Calculated properties

According to PBEsol (partly with r²SCAN force constants) + T-matrix, a substitutional Sn impurity at the Al site in wurtzite AlN (q = +1) (remark: not checked against measurements; the defect's scattering is probably a little low; a charged defect's resonance can depend on the cell's size) has a lowest resonant phonon-scattering frequency (sharp or broad, from the scattering phase shifts) of 4.0 THz.